Simulation summary

1. KSbO5H4 (space group P-1, no. 2): r2SCAN + SOC spin splitting ΔEVB 0.00 meV, spin-splitting parameter α of the valence band 0.00 eV Å, spin-orbit-induced spin splitting in the conduction band 0.00 meV, CB spin-splitting coefficient α 0.00 eV Å
2. Sr3BaSb2O (space group I4mm, no. 107): r2SCAN + SOC spin splitting ΔEVB 0.00 meV, spin-orbit-induced spin splitting in the conduction band 0.00 meV
3. Sc2Sr3O5Cl2 (space group I4/mmm, no. 139): r2SCAN + SOC spin splitting ΔEVB 0.00 meV, spin-splitting parameter α of the valence band 0.00 eV Å, spin-orbit-induced spin splitting in the conduction band 0.00 meV, CB spin-splitting coefficient α 0.00 eV Å
4. Pb4AlSb3O13 (space group R3m): r2SCAN + SOC spin splitting ΔEVB 2 meV, spin-orbit-induced spin splitting in the conduction band 0.00 meV